First-principles data

Calculations on alpha-CoV2O6 [C2/m] with PBEsol+U (remark: without LO-TO splitting) yield a maximum zone-center phonon frequency (no LO-TO splitting) of 898 cm⁻¹.

Calculations on BaBr2·2H2O [C2/c, No. 15] with HSE06 hybrid DFT yield a clamped-ion dielectric permittivity ε(∞) of 2.96, a refractive index of 1.72, a Δn of 0.033, an electronic zero-frequency reflectivity R(0) of 0.070 and an α_e of 13.6 Å³ per formula unit. In the lab, it shows a refractive index of 1.7266 (monoclinic, anisotropic crystal).

Calculations on Si2Te [Cmcm] with r2SCAN + SOC (remark: The undoped crystal's own electrons and holes change the coefficient by 10 μV/K or more up to 10²⁰ per cm³ at 300 K, up to 10²⁰ at 600 K and up to 10²⁰ at 900 K, and the second set's often at heavier doping and lower temperature too. Those values, of which some even have their sign reversed, hang on the overlap, and on giving electrons and holes the same relaxation time. r2SCAN can close a real gap. HSE06 gives these bands a gap of 0.05 eV) yield a conductivity-to-relaxation-time ratio (undoped, c direction, 300 K) of 7.2 ×10¹⁸ per Ω m s, a conductivity-to-relaxation-time ratio (undoped, c direction, 600 K) of 8.5 ×10¹⁸ per Ω m s and a conductivity-to-relaxation-time ratio (undoped, c direction, 900 K) of 12 ×10¹⁸ per Ω m s.

Calculations on nickel carbodiimide (NiCN2) [P63/mmc, No. 194] with r2SCAN meta-GGA yield a Ni phonon band center of 207 cm⁻¹, a C phonon band center of 862 cm⁻¹ and a N phonon band center of 601 cm⁻¹.